Calculated properties

* Tl2MgSiTe4(100) surface [I-42m], t_film = 8.3 Å: r²SCAN+SOC (remark: doubtful: it includes the strain energy of another functional's geometry) E_surf 0.17 J/m2
* CuSc2Se(001) surface [Cmcm], t_film = 11.6 Å: DFT (PBEsol) E_surf 1.28 J/m2
* CrB-type LaGa [Cmcm], (100) surface, 8.9 Å film: PET-MAD-S 1.6 (machine-learned potential) E_surf 1.07 J/m2
* Cu5Ge [C2/m], (100) surface, 3.8 Å film: DFT (r2SCAN) E_surf 1.66 J/m2
* Al2AgMgSr(010) surface [Imm2], t_film = 6.8 Å: PET-OMat-S (machine-learned potential) E_surf 0.75 J/m2
* BiGaTe2(10-10) surface [R-3m], t_film = 5.1 Å: DFT (r2SCAN) E_surf 0.29 J/m2
* RhCaSi(100) surface [P4/nmm], t_film = 14.3 Å: TM (remark: doubtful: it includes the strain energy of another functional's geometry) E_surf 1.47 J/m2
* Ba2HgSbBi(100) surface [Cmc2_1], t_film = 7.4 Å: DFT (PBEsol) E_surf 0.62 J/m2
* ScPdAuAg [I-4m2], (100) surface, 4.0 Å film: DFT (PBEsol) E_surf 1.51 J/m2
* Y2Se2Te(100) surface [Immm], t_film = 8.4 Å: PET-OMat-S (machine-learned potential) E_surf 0.70 J/m2
* L21 SnCuRh2(110) surface, t_film = 4.3 Å: DFT (PBEsol) E_surf 1.81 J/m2
* Ag4Pd3(010) surface [Immm], t_film = 9.9 Å: EAM (force field) E_surf 1.22 J/m2
* AgCaF3(11-20) surface [R3c], t_film = 5.9 Å: DFT (r2SCAN) E_surf 0.45 J/m2
* LaBrI2(001) surface [P2_1/m], t_film = 7.5 Å: DFT (PBEsol) E_surf 0.07 J/m2
* PoSe3 [Im-3m], (001) surface, 11.7 Å film: SCAN+rVV10 (remark: doubtful: it includes the strain energy of another functional's geometry) E_surf 0.33 J/m2
* AlCoIr2(11-20) surface [P3m1], t_film = 4.1 Å: MACE-MPA-0 (machine-learned potential) E_surf 2.18 J/m2
* CdPb2Te3(001) surface [Immm], t_film = 19.9 Å: HISS (remark: doubtful: it includes the strain energy of another functional's geometry) E_surf 0.32 J/m2
* bcc strontium(111) surface, t_film = 10.8 Å: PBEsol+D3(BJ) (remark: doubtful: it includes the strain energy of another functional's geometry) E_surf 0.56 J/m2
* Ni4IrSc5(110) surface [P4/mmm], t_film = 6.6 Å: vdW-DF2 (remark: doubtful: it includes the strain energy of another functional's geometry) E_surf 1.19 J/m2
* NbNaK2O4(100) surface [I-4], t_film = 11.4 Å: DFT (r2SCAN) (remark: doubtful: it includes the strain energy of another functional's geometry) E_surf 0.41 J/m2
* Al3Cu2Sr4(010) surface [C2/m], t_film = 8.0 Å: DFT (LDA) E_surf 1.01 J/m2
* ZnBeTe2(010) surface [Pna2_1], t_film = 16.5 Å: DFT (PBEsol) E_surf 0.37 J/m2
* Zn2AgAu2Sr(11-20) surface [P-3m1], t_film = 8.9 Å: DFT (r2SCAN) E_surf 0.90 J/m2
* Al5Ag3(110) surface [P4/mmm], t_film = 8.1 Å: PET-OMat-S (machine-learned potential) E_surf 0.88 J/m2